{"formula": "InGaZnO₄ with an amorphous structure", "case": "O atom (neighbours Zn at 1.92 Å (which has 4 O), In at 2.08 Å (5 O), In at 2.08 Å (5 O); 3.91 Å from the defect) at an O vacancy (charge 0; the missing O was bonded to 2 In and 2 Zn; nearest metals In at 1.4 Å, Zn at 1.8 Å, In at 2.4 Å, Zn at 2.8 Å and In at 3.8 Å), spectrum broadened by 1 eV, photon energies calibrated using the experimental ZnO peak", "xc": "r2SCAN with a full core hole", "remark": "such values missed their lab check; a learned potential made the glass", "E_onset (O K-edge, σ = 0.25 Mb) [eV]": 531.25, "normalized first moment of the O K-edge XAS spectrum over 528–548 eV [eV]": 538.34, "O K-edge NEXAFS peak position (1st of 3) [eV]": 533.1, "O K-edge absorption peak energy (2nd of 3 peaks) [eV]": 535.0, "O K-edge absorption peak energy (3rd of 3 peaks) [eV]": 539.6}